sixth transition state in the aqueous cleavage of the Si-N bond of Si(NH2)3-N(SiH3)2 (a cluster model of silicon nitride) by H3PO4 with H3O⁺, 3 further explicit waters, etchant at 1 mol/L, its parts already together, associative path; at this point: Si-N breaks; ωB97M-V/SMD//B3LYP-D4; Si-N Wiberg bond order (bond to the leaving group): 0.12; intrinsic atomic orbital charge on the central Si: 1.79 e; intrinsic atomic orbital charge on the leaving N: -1.17 e
clean monoclinic HfO2(001) surface, C atom (in CH3O; bonded to 3 H and O) of reacted MeOH (split into CH3O (on Hf) and H (on O)), surface concentration Γ = 0.95 nm⁻²; r²SCAN ΔSCF on r²SCAN+rVV10 geometries (remark: not checked against measurements; the surface is metastable, as it has a lower form; other products may be lower); core-level C 1s binding-energy shift (relative to C bonded to 3 H and O in gaseous MeOH): -0.73 eV; initial-state part of the C 1s shift (relative to C bonded to 3 H and O in gaseous MeOH): 0.76 eV; final-state (screening) part of the C 1s shift (relative to C bonded to 3 H and O in gaseous MeOH): -1.49 eV
amorphous InGaZnO4 (cooled at 270 K/ps), O atom (bonded to 2 In and 2 Ga; 2.96 Å from the defect) at interstitial H (charge -1; as H on metal; nearest metals Ga at 1.7 Å, In at 2.0 Å, In at 2.7 Å, Ga at 3.1 Å and Ga at 3.1 Å); HSE06 on r²SCAN geometries (remark: such values missed their lab check; a learned potential made the glass; usually not the lowest form at this charge); quadrupole coupling C_Q of ¹⁷O: 1.41 MHz
gallium nitride (GaN), Ge_Ga-N_i, charge 0, atom: N with 1 Ge at 1.90 Å and 3 Ga at 1.98 to 1.99 Å, 1.9 Å from the defect; r²SCAN; Bader charge of N (ground state): -1.60 e; change in the Bader charge of N (from the perfect crystal): 0.01 e
CH3CH(CH3)NCHCNC(CH3)CH3* → CH3CH(CH3)NCHCNC(CH2)CH3* + H* on Ni(111); harmonic transition-state theory on optB88-vdW//rev-vdW-DF2 (remark: the same calculation in rev-vdW-DF2 missed its lab check on barriers); log10 of the forward rate constant in s⁻¹ (200 °C): 3.8; log10 of the forward rate constant in s⁻¹ (300 °C): 5.2; log10 of the forward rate constant in s⁻¹ (400 °C): 6.2; log10 of the backward rate constant in s⁻¹ (300 °C, per site at unit coverages): 6.8
gas-phase protolysis MoO2Cl2 + HN(CH3)2 → MoO2(N(CH3)2)Cl + HCl; PW6B95-D3(BJ)//ωB97X-D3(BJ) (remark: the same calculation in ωB97M-V missed its lab check on transition metals' reaction enthalpies); reaction enthalpy at 298 K: 10.4 kJ/mol
Na3Hg2 (P42/mnm), r2SCAN structure; HSE06 + Boltzmann transport with a constant mean free path (remark: the same calculation in r2SCAN missed its lab check; so anisotropic that a polycrystal's value can lie far from the mean); ordinary weak-field Hall coefficient at 295 K (negative if electron-like) (field along a): 1.51 ×10⁻¹⁰ m³/C; ordinary weak-field Hall coefficient at 295 K (negative if electron-like) (field along c): -17.3 ×10⁻¹⁰ m³/C; ordinary weak-field Hall coefficient at 295 K (negative if electron-like) (averaged over directions): -4.75 ×10⁻¹⁰ m³/C
methylated amorphous SiO2 (a model of SiOCH), with 2.8 Si-CH3 and 1.4 OH per nm², reaction Ru(acac)2(CO)2 → Ru(acac)2(CO)* + CO (Ru(acac)2(CO)2 = bis(acetylacetonato)dicarbonylruthenium) at a full inhibitor layer of (dimethylamino)trimethylsilane (bound by SiMe3(NMe2) + H* → SiC3H9* + C2H7N; 0.7 per nm²), 1.45 nm² cell, gas at 10 Pa; transition-state theory on r²SCAN+rVV10 (remark: not checked against measurements; one patch of a glass that a learned potential made; the slab may have a lower form; with estimated vibrations); log10 of the prefactor of the reaction from the adsorbed state in s⁻¹ (250 °C): 11.7; log10 of the rate constant of the reaction from the adsorbed state in s⁻¹ (250 °C): -9.5
gas-phase complex formed between Al(CH3)3 and CH3CH(CH3)OH before protolysis releases CH4 and leaves Al(CH3CH(CH3)O)(CH3)2, 2S+1 = 1; PW6B95-D3(BJ)//ωB97X-D3(BJ) (remark: not checked against measurements); enthalpy at 298 K relative to the separated reactants: -83.6 kJ/mol
clean Mo(110), reaction MoCl5 → MoCl4* + Cl* (dissociative adsorption), periodic surface cell, 1.12 nm²; r²SCAN+rVV10 (remark: this method missed its lab check on barriers; no saddle was found); activation barrier (from the start of the path): 0.00 eV
restructured clean β-Ga2O3(010) after a surface uptake of 5.1 HBr nm⁻², 1.37 nm^2 surface supercell; r²SCAN+rVV10 (remark: a rebuilt layer, which a real surface needn't reach); mean Bader charge before the modification (surface O bonded to 1 H of the added atoms): -1.26 e; mean Bader charge after the modification (surface O bonded to 1 H of the added atoms): -1.28 e; mean length of the intact back bonds to Ga before the modification (surface O bonded to 1 H of the added atoms): 1.881 Å; mean length of the intact back bonds to Ga after the modification (surface O bonded to 1 H of the added atoms): 1.891 Å
H interstitial at Si3N4/polar GaN interfaces, 0.2 Å into the amorphous Si3N4 from interface 2, the N face, (000-1), of GaN against Si3N4, bonded to 1 N at charge +1, bonded to 1 N at charge -1; TASK (remark: one site in one model; the H stays a proton, with its electrons on the stack's own atoms; its depth differs with its charge; the same calculation in HSE06 missed its lab check); transition level above valence band of GaN (+1/-1): 2.63 eV
iridium (Ir) (Fm-3m, no. 225), Ta_Ir at the ISF on the (111) plane; PBEsol on r²SCAN geometries (remark: not checked against measurements); segregation energy (on the site nearest the fault plane, negative if bound): -0.317 eV
(100)-oriented Si0.5Ge0.5 with a bare surface (tilted dimers, p(2×2) superstructure), N atom (bonded to 2 C, and to Si of the surface) of intact adsorbed pyridine, surface concentration Γ = 0.82 nm⁻²; HSE06 ΔSCF on r²SCAN+rVV10 geometries (remark: not checked against measurements; one random arrangement of the alloy; less sure, as electrons probably drifted into a level that the hole pulls down); core-level N 1s binding-energy shift (relative to N bonded to 2 C in gaseous pyridine): 0.86 eV
bare Ru(0001) surface, ordered monolayer of the phosphonic acid C4H11O3P (R-PO(OH)2 → RPO3H* + ½ H2, R = butyl); r²SCAN+rVV10 on rev-vdW-DF2 geometries (remark: not checked against measurements; a small difference, which magnifies errors); reaction energy per added molecule (on going from 3.17 to 3.97 per nm², negative if favourable): -2.6 eV; reaction energy per added molecule (on going from 3.97 to 4.54 per nm², negative if favourable): -3.2 eV
MFM capacitor at 0 V (ferroelectric: tetragonal P4mm BaTiO3 (001), both electrodes: Cr (001)), monodomain ferroelectric of 17 cation planes with TiO2 terminations, bcc chromium epitaxially strained to it, atomically sharp interfaces; RPBE on r²SCAN+rVV10 geometries (remark: the same calculation in r2SCAN+rVV10 missed its lab check; sensitive to spin; carriers spilled into the film in r2SCAN+rVV10, so barriers and fields reflect a pinned band edge, not the interface; includes any change in the interface's bonding); change in the electron barrier on polarization switching (pointing away from the electrode minus toward it): 0.60 eV
a-InGaZnO (In:Ga:Zn = 3:1:2), Zn atom (neighbours O at 1.87, 1.92, 2.00 and 2.02 Å; nearest metal Zn at 2.86 Å; 2.52 Å from the defect) at interstitial H (charge +1; as a hydroxyl; nearest metals Zn at 2.5 Å, In at 2.5 Å, Zn at 2.7 Å, In at 2.8 Å and Ga at 3.5 Å); r²SCAN (remark: such values missed their lab check; a learned potential made the glass; includes a lasting rearrangement of the glass); quadrupole coupling C_Q of ⁶⁷Zn: -25.2 MHz; field-gradient asymmetry η: 0.64
gas-phase dissociative ionization e⁻ + Mo(NtBu)2Cl2 → Mo(NtBu)2Cl + Cl⁺ + 2 e⁻; r²SCAN-D4//ωB97X-D3(BJ) (remark: not checked against measurements); thermochemical threshold energy at 0 K: 17.35 eV
the asymmetric 61.9° grain boundary (1 -5 5)/(-7 -1 1) (Σ17) in fcc Al; r²SCAN (remark: not checked against measurements; sensitive to the k-points); grain boundary energy: 0.46 J/m²
ilmenite-type LaYbO3, stress-free, space group R-3; r²SCAN+rVV10 (remark: not checked against measurements; the ilmenite-type cell's phonons weren't tested); mean bond length of La: 2.425 Å; effective coordination number of La: 5.7; mean bond length of Yb: 2.231 Å; effective coordination number of Yb: 5.9
gaseous bis(hexafluoroacetylacetonato)palladium (Pd(hfac)2), C atom (bonded to 3 F and C; one of 4 alike), gas phase, single molecule; HSE06 ΔSCF on r²SCAN+rVV10 geometries (remark: its lab check passed, but lacked some of these elements); core-level C 1s binding energy (from the vacuum level, calibrated to one measured line): 298.94 eV; core-level C 1s binding-energy shift (relative to C bonded to 4 H in gaseous CH4): 8.09 eV
gas-phase reaction NbF5 + NH3 → NbF4(NH2) + HF; CCSD(T)//PBE0-D3(BJ) (remark: not checked against measurements); reaction enthalpy at 298 K: 45.4 kJ/mol
Os2Al3 (I4/mmm, no. 139), migration of a lattice Al atom into a neighboring V_Al site, initial site Al 2a, final site Al 4e, jump distance 2.78 Å, jump vector [0, 0, 0.2] in crystal coordinates; RPBE + a wind-force scattering model (remark: the same calculation in r2SCAN missed its lab check; its sign is often wrong in transition metals); electron-wind coefficient K, the wind's effective charge times the resistivity (negative if pushed along the electron flow) (current along the jump): -113 μΩ cm
hydroxylated α-Al2O3 (0001) facet with bridge-bonded OH at a surface concentration of 15.3/nm², O atom (in C3H8AlO2; bonded to C and Al; accepting an H bond from O) of the adsorbed product of the step O-AlMe(OiPr)* + H2O → O-Al(OH)(OiPr)* + CH4 (earlier: AlMe2(OiPr) monomer binds at O-H and loses Me as CH4), surface concentration Γ = 0.73 nm⁻²; r²SCAN ΔSCF on r²SCAN+rVV10 geometries (remark: not checked against measurements; the product may have lower forms); core-level O 1s binding-energy shift (relative to O bonded to C and Al in gaseous AlMe2(OiPr)): -1.90 eV; initial-state part of the O 1s shift (relative to O bonded to C and Al in gaseous AlMe2(OiPr)): -1.13 eV; final-state (screening) part of the O 1s shift (relative to O bonded to C and Al in gaseous AlMe2(OiPr)): -0.77 eV
amorphous Ga-Zn-O with Ga:Zn = 2:1, Zn atom (bonded to 5 O at 1.92 to 2.49 Å), pristine, quenched model 2; HSE06 on r²SCAN geometries (remark: such values missed their lab check; a learned potential made the glass); quadrupole coupling C_Q of ⁶⁷Zn: 21.2 MHz
the aqueous equilibrium [MnCl2(H2O)4] ⇌ [MnCl2(OH)(H2O)2]⁻ + H2O + H⁺; PBE0-D3(BJ)/SMD//B3LYP-D4 with 12 explicit outer waters (remark: the same calculation in ωB97M-V/SMD missed its lab check; the method's mean absolute error on like measurements is 2.2 log units); pKa at 25 °C: 10.3
niobium trialuminide (Al3Nb) (I4/mmm, no. 139), Cu_Al, Al sublattice 4d, Strukturbericht D0_22; PBEsol + defect scattering theory (remark: not checked against measurements; only the initial slope, as a whole at.% may add far less); residual resistivity in the dilute limit (averaged over directions): 67.6 μΩ cm per at.%
a-InGaZnO (In:Ga:Zn = 1:2:1), O atom (bonded to 2 In and 2 Ga; 3.74 Å from the defect) at an O vacancy holding one H (charge +1; as H on metal; the missing O was bonded to 1 In, 1 Ga and 1 Zn; nearest metals Ga at 1.7 Å, Zn at 1.9 Å, In at 2.9 Å, Zn at 3.5 Å and Ga at 3.5 Å); r²SCAN (remark: not checked against measurements; a learned potential made the glass; includes a lasting rearrangement of the glass; without the cell's charged background, about 0.2 eV higher per unit of positive charge; with the core hole its sign may differ); initial-state O 1s binding-energy shift (relative to its element's mean in the defect-free film): 0.18 eV; initial-state O 1s binding-energy shift (relative to the same atom without the defect): 0.18 eV
IrAl (Pm-3m, no. 221), freestanding (110) thin film (t = 0.42 nm), thickness of 2 atomic planes; r²SCAN (remark: this method missed its lab check on elements' work functions); work function: 5.06 eV
gas-phase dissociation Hf(OMe)3(SMe)⁺ → Hf(OMe)2(SMe) + OCH3⁺ (rearranged); ωB97M-V//ωB97X-D3(BJ) (remark: not checked against measurements); dissociation energy at 0 K: 4.36 eV
gaseous ZrCpBr⁺, cation of: bromo(cyclopentadienyl)zirconium; ωB97M-V//ωB97X-D3(BJ); ground-state spin multiplicity: 2
monoclinic (P21/c) HfO2 with Sb on 18.8% of the cation sites and compensating vacancies on 4.69% of the O sites, stress-free, one quasi-random Hf26Sb6O61 cell; GGA-PBEsol (remark: not checked against measurements); energy relative to the polar Pca21 phase: -10.8 meV per formula unit